We ran r2SCAN on the L12-ordered CoPt₃ (111) surface (4.4 Å thick layer) and found that its mean distance to the nearest neighbour is 2.641 Å, its distance between the film's outermost nuclei is 2.250 Å and its shortest distance between two atoms is 2.641 Å.

When the (100) surface of Ni4Au2Sn7 in C2/m (6.6 Å film) is calculated with r2SCAN, the mean distance to the nearest neighbour is 2.619 Å, the distance between the film's outermost nuclei is 4.745 Å and the shortest distance between two atoms is 2.554 Å.

When the ordered In₀.₅Al₀.₅Se (001) surface in C2/c, monoclinic (9.8 Å thick layer) is calculated with r2SCAN, the mean distance to the nearest neighbour is 2.494 Å, the distance between the film's outermost nuclei is 8.670 Å and the shortest distance between two atoms is 2.263 Å.

We ran r2SCAN on the TaIr (100) surface in Pmma, orthorhombic (13.7 Å thick layer) and found that its mean distance to the nearest neighbour is 2.682 Å, its distance between the film's outermost nuclei is 11.63 Å and its shortest distance between two atoms is 2.642 Å.

When the Fr₂MoOCl₅ (100) surface in I4mm, tetragonal (7.3 Å thick layer) is calculated with HSE06, the mean distance to the nearest neighbour is 2.493 Å, the distance between the film's outermost nuclei is 6.779 Å and the shortest distance between two atoms is 1.661 Å.

When a sheet of Tl2ZrBr6 in R-3 (3 layers) is calculated with r²SCAN+rVV10, the mean distance to the nearest neighbour is 2.780 Å, the height between the outermost atoms is 14.86 Å and the mean spacing of the layers is 5.881 Å.

When the SrAuZnSi₂ (100) surface in I4̄m2, tetragonal (8.5 Å thick layer) is calculated with r2SCAN, the mean distance to the nearest neighbour is 2.602 Å, the distance between the film's outermost nuclei is 6.652 Å and the shortest distance between two atoms is 2.376 Å.

We ran HSE06 on the ordered GaAs₀.₅Sb₀.₅ (100) surface in Pmn2₁, orthorhombic (4.2 Å thick layer) and found that its mean distance to the nearest neighbour is 2.463 Å, its distance between the film's outermost nuclei is 3.022 Å and its shortest distance between two atoms is 2.401 Å.